Relaxed structures from a DFT study of rutile TiO2; (100) film at +1% biaxial strain

They can include metastable forms, forms that only their symmetry keeps from distorting, and reference structures, such as a clean host or a free molecule. Many lattices were held, and may come from another functional. Learned potentials proposed many of the starting structures, and made any amorphous part.

A crystal, started in the rutile structure (TiO2), relaxed in r2SCAN+rVV10 while clamped as a (100) film:
{"group": "C2", "cell": {"a": 9.054, "b": 11.921, "c": 6.475, "beta": 134.36}, "sites": [["O", "4c", 0.0544, 0.2513, 0.8092], ["O", "4c", 0.0546, 0.0012, 0.8094], ["O", "4c", 0.0546, 0.5013, 0.8093], ["O", "4c", 0.0548, 0.7512, 0.8095], ["O", "4c", 0.2452, 0.8762, 0.6907], ["O", "4c", 0.2453, 0.1263, 0.6908], ["O", "4c", 0.2453, 0.6262, 0.6906], ["O", "4c", 0.2453, 0.3762, 0.6906], ["Ti", "4c", 0.2451, 0.7513, 0.4956], ["Ti", "4c", 0.2463, 0.1263, 0.9994], ["Ti", "4c", 0.2468, 0.3763, 0.9932], ["Ti", "4c", 0.2498, 0.5013, 0.495]]}

A crystal, started in the rutile structure (TiO2), relaxed in LDA while clamped as a (100) film:
{"group": "Pnnm", "cell": {"a": 4.492, "b": 4.597, "c": 2.948}, "sites": [["O", "4g", 0.2009, 0.3094, 0], ["Ti", "2d", 0, 0.5, 0.5]]}
